cubic Bi3Sm (Pm-3m, cubic) by r2SCAN+rVV10 => heat of formation -0.47 eV atom⁻¹
tetragonal V2BiNaO6 (P4mm, tetragonal) by r2SCAN+rVV10 => heat of formation -2.29 eV atom⁻¹
KCaBr3 (Cmcm) by DFT-PBE => heat of formation -1.96 eV atom⁻¹
pyrochlore Os2Ca2O7 by DFT-r2SCAN => heat of formation -2.01 eV atom⁻¹
triclinic WLaBaLiO6 (P1, triclinic) by DFT-HSE06 => heat of formation -2.78 eV atom⁻¹
monoclinic UFeSr2O6 (P21/c, monoclinic) by r2SCAN+U => heat of formation -3.00 eV atom⁻¹
SrLa2O4 (Pm) by DFT-r2SCAN => heat of formation -3.43 eV atom⁻¹
monoclinic MoCrKF7 (Cm, monoclinic) by r2SCAN+U => heat of formation -2.90 eV atom⁻¹
Cr4InAgS8 thiospinel by DFT-r2SCAN => heat of formation -0.95 eV atom⁻¹
orthorhombic Cr2MnS4 (Imma, orthorhombic) by DFT-r2SCAN => heat of formation -1.04 eV atom⁻¹
orthorhombic CrBaAs2 (Imm2, orthorhombic) by DFT-PBE => heat of formation -0.60 eV atom⁻¹
orthorhombic SnTi3B4 (Pmmm, orthorhombic), non-spin-polarized by DFT-r2SCAN => heat of formation -0.73 eV atom⁻¹
orthorhombic AlVB (Cmcm, orthorhombic) by DFT-PBE => heat of formation -0.53 eV atom⁻¹
orthorhombic Cd2Lu2O5 (Cmcm, orthorhombic) by DFT-HSE06 => heat of formation -2.42 eV atom⁻¹
CoBeSi (Fdd2) by DFT-r2SCAN => heat of formation -0.29 eV atom⁻¹
trigonal Mn2La3LiO9 (P-3c1, trigonal) by r2SCAN+U => heat of formation -3.01 eV atom⁻¹
cubic AuScSi (F-43m, cubic) by r2SCAN+rVV10 => heat of formation -0.73 eV atom⁻¹
monoclinic Li2GeO3 (C2/c, monoclinic) by DFT-r2SCAN => heat of formation -2.13 eV atom⁻¹
K2MoCl6 (I4/mmm) by r2SCAN+U+rVV10 => heat of formation -1.67 eV atom⁻¹; vs experiment: K2MoCl6 (Fm-3m): formation enthalpy = -1475 kJ/mol (single crystal, 298 K)
tetragonal Mo3Ta2 (I4/mmm, tetragonal), non-spin-polarized by r2SCAN+rVV10 => heat of formation -0.20 eV atom⁻¹
monoclinic ScCm3O6 (P21/c, monoclinic) by DFT-r2SCAN => heat of formation -3.54 eV atom⁻¹
orthorhombic CuAg2F4 (Cmce, orthorhombic) by DFT-r2SCAN => heat of formation -1.43 eV atom⁻¹
hexagonal AuCaAs (P63/mmc, hexagonal) by DFT-PBE => heat of formation -0.88 eV atom⁻¹
rhombohedral Pt2Te3 (R-3m, rhombohedral) by r2SCAN+D4 => heat of formation -0.43 eV atom⁻¹
tetragonal HfO2 (P4/nmm, tetragonal) by DFT-PBE => heat of formation -3.22 eV atom⁻¹; vs experiment: HfO2 (phase not stated): formation enthalpy = -1113.7 kJ/mol
rhombohedral Sr2PbP2O8 (R3m, rhombohedral) by r2SCAN+rVV10 => heat of formation -2.85 eV atom⁻¹
rhombohedral Sn2NaAs2 (R-3m, rhombohedral) by DFT-PBE => heat of formation -0.26 eV atom⁻¹
ClF3 (Imm2) by r2SCAN+rVV10 => heat of formation -0.69 eV atom⁻¹
monoclinic Co2K5F12 (C2/m, monoclinic) by r2SCAN+U => heat of formation -2.62 eV atom⁻¹
orthorhombic Cu2CsI3 (Cmcm, orthorhombic) by HSEsol => heat of formation -0.81 eV atom⁻¹
PbSn3O8 (Pmmm) by r2SCAN+rVV10 => heat of formation -1.70 eV atom⁻¹
hexagonal Au3Sr7 (P63mc, hexagonal) by DFT-PBE => heat of formation -0.54 eV atom⁻¹